First-principles data

[rVV10] monoclinic Bi2P2Te4IBr3 (Cm, #8): electron effective mass = 0.31 m0
[r²SCAN] KNaSnPbBr6 (R3): electron effective mass = 0.70 m0
[OFR2] orthorhombic BaCd2F6 (Immm, #71): electron effective mass = 0.45 m0
[PBEsol] trigonal BaSrCa2O2Te2 (P3m1, #156): electron effective mass = 0.34 m0
[mBJ] ScNaTe2 (P-3m1): electron effective mass = 0.88 m0
[r²SCAN] trigonal Cs3NaW2O8 (P-3m1, #164) (remark: doubtful): electron effective mass = 0.53 m0
[LDA] tetragonal CaPbMo2O8 (I-4, #82): electron effective mass = 2.08 m0
[LAK] monoclinic Li2PbCl4 (C2/m, #12): electron effective mass = 0.61 m0
[PBEsol] rhombohedral RbBaSrO6Br (R3m, #160): electron effective mass = 0.71 m0
[MS2] cubic Cs3SO4Br (P-43m, #215): electron effective mass = 0.50 m0
[PBEsol] tetragonal PoAl2S4 (I4/m, #87) (remark: doubtful): electron effective mass = 0.41 m0
[PBEsol] AgAlSe2O8 (C2/m): electron effective mass = 0.46 m0
[PBEsol] tetragonal Al2CO (P-4m2, #115): electron effective mass = 0.25 m0
[LDA] rhombohedral Ga4AlBN6 (R3, #146): electron effective mass = 0.28 m0
[r²SCAN+D4] AgZn2GaS4 (I-42m): electron effective mass = 0.19 m0
[r²SCAN] cubic Sr2ScPO6 (Fm-3m, #225): electron effective mass = 1.09 m0
[r²SCAN] CsKRb2Ag4Te4 (I4mm): electron effective mass = 0.19 m0
[rVV10] trigonal Zr2SnSSe5 (P3m1, #156): electron effective mass = 0.45 m0
[HLE17] trigonal RbIrTe2 (P-3m1, #164): electron effective mass = 0.35 m0
[MS1] tetragonal K2NaNbSe4 (I-42m, #121): electron effective mass = 0.90 m0
[LDA] tetragonal KNaZn2P2 (P4mm, #99): electron effective mass = 0.24 m0
[r²SCAN] monoclinic BaSr2Ca2Te5 (C2/m, #12) (remark: doubtful): electron effective mass = 0.37 m0
[rev-vdW-DF2] RbK2ScBr6 (R3) (remark: doubtful): electron effective mass = 4.39 m0
[r²SCAN+rVV10] monoclinic CaPb2Br6 (C2/m, #12): electron effective mass = 0.55 m0
[mBJ] orthorhombic PtSnSe (Pca21, #29): electron effective mass = 0.17 m0
[r²SCAN] orthorhombic BeHgMgTe3 (Imm2, #44): electron effective mass = 0.14 m0
[rev-vdW-DF2] trigonal AlAsSiS (P3m1, #156): electron effective mass = 0.50 m0
[r²SCAN-L] monoclinic In3GaSe3S (Cm, #8): electron effective mass = 0.14 m0
[TASK] trigonal Ca3S2Te (P-3m1, #164): electron effective mass = 0.42 m0
[LDA] orthorhombic InGa3Al2N6 (Pmm2, #25): electron effective mass = 0.21 m0
[GFN1-xTB (tight binding)] tetragonal B2NP (P-4m2, #115), +1.6% biaxial strain in the (001) plane: electron effective mass = 0.86 m0
[HSE06] ZnGeAsSb (Cc): electron effective mass = 0.04 m0